Computed values

| Crystal | Symmetry | Functional | Magnitude of the Fe spin magnetic moment with spin-orbit coupling [μB] | Total spin magnetization with SOC [μB per formula unit] |
|---|---|---|---|---|
| PaFeAsN | P4/nmm, no. 129 | r²SCAN | 2.94 | 2.99 |